We ran r2SCAN on Ta2S5 in Cmmm (at 1.5 GPa) and found that its lattice parameter along the a axis is 4.867 Å, its lattice parameter b is 14.66 Å, its c-axis length is 4.725 Å, its calculated density is 5.145 g/cm^3, its average nearest-neighbor distance ⟨dNN⟩ is 2.371 Å and its smallest first-neighbour distance of sulfur is 2.332 Å.
When Cu2Te in Imm2 is calculated with RPBE, the volume per atom is 22.9 Å^3/atom.
We ran r2SCAN on an ultrathin sheet of ordered PtS0.5Se1.5 (remark: doubtful) and found that its valence band maximum below the vacuum level is 5.95 eV.
We ran PBEsol on Na2PdC2 in P-3m1 (at 5 GPa) and found that its harmonic average of the effective mass of holes over crystal directions is 1.621 m_0.
We ran PBE+D3(BJ) on MoSSe in P3m1 (-0.5% biaxial strain in the (0001) plane) and found that its strain perpendicular to the (0001) plane is 0.185 %.
We ran r2SCAN on ZrZn3Cs2F12 in R-3m (+2.4% biaxial strain in the (0001) plane) and found that its lattice parameter along the a axis is 7.574 Å, its calculated density is 4.128 g/cm^3, its average nearest-neighbor distance ⟨dNN⟩ is 2.138 Å and its smallest first-neighbour distance of zinc is 2.007 Å.
We ran PBEsol on SnBaO2 in P4mm (-2.25% biaxial strain in the (001) plane) and found that its computed energy band gap is 1.10 eV.
We ran PBEsol on CHf2O6 in C2 and found that its harmonic average of the effective mass of holes over crystal directions is 2.784 m_0.